Calculated properties

Task: estimate the CHGNet 0.3.0 (machine-learned potential) result for Na3MnH6 in R-3 (-2.4% biaxial strain in the (11-20) plane).
Answer: lowest zone-centre optic mode frequency (negative when imaginary) 77.60 cm⁻¹

Task: estimate the HSE12s result for Zr<sub>3</sub>In in P6<sub>3</sub>/mmc, hexagonal.
Answer: density of states N(E) averaged over approximately E<sub>F</sub> ± 0.2 eV 0.681 states/eV per atom, G<sub>VRH</sub> 49.72 GPa, isotropic Young's modulus in the Voigt–Reuss–Hill (VRH) scheme 128.4 GPa, elastic stiffness coefficient c<sub>11</sub> 162.7 GPa, elastic stiffness coefficient c<sub>12</sub> 80.42 GPa and elastic stiffness coefficient c<sub>13</sub> 58.17 GPa

Task: estimate the DFT (LDA) result for ordered AlSiTe<sub>0.5</sub>S<sub>0.5</sub> in P2/m, monoclinic.
Answer: formation energy per atom -0.42 eV per atom

Q: What does hybrid DFT (HSE06) give for Sr3CaS4 in Pm-3m?
A: The mass per unit volume is 3.380 g/cm³, the mean nearest-neighbor separation is 2.980 Å, the unit-cell parameter a is 5.961 Å and the mean separation ⟨d⟩ between sulfur and its 6 closest neighbors is 2.980 Å.

Task: estimate the PET-MAD-S 1.6 (machine-learned potential) result for In5P3AsSb in R3m (remark: without LO-TO splitting).
Answer: highest phonon wavenumber at q = 0 (without LO–TO splitting) 326 cm⁻¹

Task: estimate the DFT-PBEsol result for VWIrPt in Pmmm, orthorhombic (cell parameters taken from VWIrNi).
Answer: electron-phonon coupling strength λ 0.298 and electron mean free path λ (300 K) 12.27 nm

Task: estimate the DFT-PBEsol result for Sn<sub>5</sub>GeSiC in Pm, monoclinic.
Answer: formation energy per atom 0.39 eV per atom

Q: What does PET-OMAD-S (machine-learned potential) give for TaNbVN<sub>3</sub> in Cm, monoclinic?
A: The G<sub>VRH</sub> is 206.9 GPa, the isotropic Young's modulus in the Voigt–Reuss–Hill (VRH) scheme is 506.8 GPa, the isotropic Poisson ratio (VRH) is 0.225, the polycrystalline longitudinal sound velocity is 7.564 km s⁻¹, the polycrystalline shear wave velocity is 4.508 km s⁻¹ and the Debye temperature from elastic wave velocities is 690.3 K.

Q: What does PET-OMat-S (machine-learned potential) give for Sn<sub>3</sub>As<sub>2</sub>Se<sub>6</sub> in P-3, trigonal?
A: The G<sub>VRH</sub> is 11.91 GPa, the isotropic Young's modulus in the Voigt–Reuss–Hill (VRH) scheme is 31.69 GPa, the elastic stiffness coefficient c<sub>11</sub> is 46.54 GPa, the elastic stiffness coefficient c<sub>12</sub> is 27.34 GPa, the elastic stiffness coefficient c<sub>13</sub> is 23.78 GPa and the elastic stiffness coefficient c<sub>33</sub> is 39.49 GPa.

Task: estimate the r²SCAN+rVV10 result for TlHSe in I4mm (remark: doubtful).
Answer: electron effective mass m* 0.43 m_e

Q: What does DFT-PBEsol give for beta-MoB (+3.6% equibiaxial strain in (100))?
A: The lowest zone-centre optic mode frequency (negative when imaginary) is 183.9 cm⁻¹.

Q: What does DFT-PBEsol give for Mn<sub>3</sub>Co<sub>4</sub>Ge in I4/mmm, tetragonal (-0.8% equibiaxial strain in (100))?
A: The density of states N(E) averaged over approximately E<sub>F</sub> ± 0.2 eV is 0.578 states/eV per atom, the near-E<sub>F</sub> spin polarization is 97.76 %, the largest atomic spin magnetic moment is 2.885 Bohr magnetons, the E<sub>strained</sub> − E<sub>unstrained</sub> is 1.990 meV per atom and the average of the two in-plane principal stresses (tension taken as positive) is -3.677 GPa.

Task: estimate the DFT (r2SCAN) result for Mn2OSe in P3m1 (at 1 GPa).
Answer: unit-cell parameter a 3.696 Å, lattice parameter c 6.300 Å, mass per unit volume 4.564 g/cm³, mean nearest-neighbor separation 2.166 Å and average first-shell bond length around the Mn site 2.144 Å

Q: What does rVV10+U give for ErPtP in F-43m, cubic?
A: The density of states N(E) averaged over approximately E<sub>F</sub> ± 0.2 eV is 0.039 states/eV per atom, the near-E<sub>F</sub> spin polarization is -6.32 %, the G<sub>VRH</sub> is 18.92 GPa, the isotropic Young's modulus in the Voigt–Reuss–Hill (VRH) scheme is 53.57 GPa, the elastic stiffness coefficient c<sub>11</sub> is 135.8 GPa and the elastic stiffness coefficient c<sub>12</sub> is 91.88 GPa.

Q: What does DFT (LDA) give for Mg2SiO4 in Fd-3m?
A: The computed smallest valence-to-conduction band gap at the same k-point is 5.024 eV.
When Mg2SiO4 (forsterite, Pnma) is measured, the band gap is 7.8 eV.

Task: estimate the DFT (LDA) result for K<sub>3</sub>P in P6/mmm, hexagonal.
Answer: atomic volume 42.5 Å3/atom